DFT results

r2SCAN+rVV10 gives KZnSb (P63/mmc, no. 194) a magnetic moment of 0.00 μ_B/atom. DFT (r2SCAN) predicts that Pt3Ga2Si4 (P-3m1, no. 164) has a magnetic moment of 0.00 μ_B/atom. r2SCAN+rVV10 gives PbHfO4 (Pc, no. 7) a magnetic moment of 0.00 μ_B/atom. r2SCAN+rVV10 predicts that Cd(IO3)2 (Cmc21) has a magnetic moment of 0.00 μ_B/atom. DFT (PBE) predicts that 1T-VS2 (P-3m1) has a magnetic moment of 0.00 μ_B/atom. DFT (r2SCAN) gives hexagonal YSF a magnetic moment of 0.00 μ_B/atom. DFT (r2SCAN) gives PuPd2Si2 (I4/mmm, no. 139) a magnetic moment of 0.00 μ_B/atom. DFT (r2SCAN) predicts that C49 TiSi2 (Cmcm, no. 63) has a magnetic moment of 0.00 μ_B/atom. r2SCAN+rVV10 predicts that YBiO4 (P4/nbm) has a magnetic moment of 0.00 μ_B/atom. DFT (r2SCAN) gives DyMgPd (P-62m, no. 189) (remark: 4f moments left out) a magnetic moment of 0.00 μ_B/atom. optB86b-vdW predicts that LiClO3 (R-3, no. 148) has a magnetic moment of 0.00 μ_B/atom. DFT (PBE) gives Cs2Ba8Pt3Au7 (Amm2, no. 38) a magnetic moment of 0.00 μ_B/atom.